- SiH2I2(a) → SiH2I(a) + I(a) on Si-terminated t-WSi2(112) predosed to a coverage of 6.4 Br atoms/nm², surface cell area 1.24 nm²: rev-vdW-DF2 (remark: the layer has a lower arrangement that the search missed; the surface itself rearranges; the layer rearranges into a higher form than its reference, and a lower one may exist) r(Si···I) of the scissile bond in the transition structure 2.88 Å, magnitude of the imaginary vibrational wavenumber at the saddle point, slab kept rigid 65 cm^-1, net adsorbate charge at the transition state from Bader analysis -0.13 e, zero-point energy correction to the forward activation energy -0.03 eV
- dissociation of adsorbed SiF2I2 into SiF2I* and I* on Si-terminated Mo5Si3(110): rev-vdW-DF2 r(Si···I) of the scissile bond in the transition structure 2.79 Å, magnitude of the imaginary vibrational wavenumber at the saddle point, slab kept rigid 71 cm^-1, net adsorbate charge at the transition state from Bader analysis -0.22 e, zero-point energy correction to the forward activation energy -0.02 eV